Q: What does hybrid DFT (HSE06) give for Bi on the Sn site (BiSn) in SnSi5C6 (No. 25) (1 out of 6)?
A: The calculated largest energy gap near the Fermi level is 1.594 eV and the calculated HOMO-LUMO gap is 0.000 eV.

Task: estimate the DFT (PBEsol) result for the (100) face of Mg2ScCu (No. 139) (11.1 Å slab) (remark: doubtful).
Answer: near-Fermi-level density of states (DOS, window half-width ≈ 0.2 eV) 0.685 states/eV per atom

Task: estimate the DFT (PBEsol) result for a neutral Cd monovacancy (VCd) (site 2 of 3) in Cd5Zn3S7Te (No. 8) (simulation box of 32 atoms) (remark: doubtful).
Answer: net spin magnetization integrated over the cell 0.295 μB and largest local magnetic moment (spin contribution) 0.096 μB

Task: estimate the rVV10 result for a freestanding sheet of Ge3As2P (No. 12) (1 monolayer).
Answer: E_form 0.07 eV/atom

Q: What does rVV10 give for Al on the Ge site (AlGe) (site 2 of 3) in ordered Sn0.25Ge0.75Te (No. 6) (1 out of 12)?
A: The calculated HOMO-LUMO gap is 0.000 eV.

Q: What does TM give for MgPb2SnTe4 (No. 10)?
A: The calculated HOMO-LUMO gap is 0.193 eV.

Task: estimate the DFT (LDA) result for P on the Sb site (PSb) in CdSb2 (No. 164) (1 out of 18) (remark: doubtful: it includes the strain energy of another functional's geometry).
Answer: substitution energy E_sub 0.29 eV

In the lab, undoped MgGeP2 (sphalerite, F-43m) shows a band gap of 2.0 eV.
Task: estimate the hybrid DFT (HSE06) result for As on the P site (AsP) in MgGeP2 (No. 122) (1 out of 16).
Answer: calculated largest energy gap near the Fermi level 2.094 eV and calculated HOMO-LUMO gap 2.094 eV